With r2SCAN meta-GGA, we obtain for Ca₂Ni₉Ga₈ (No. 166) a calculated density of 7.39 g cm⁻³, an energy above the convex hull of competing phases of -6 meV atom⁻¹, a cohesion energy of 4.06 eV/atom and an electronic density of states at the Fermi level N(E_F) of 0.43 per eV per atom.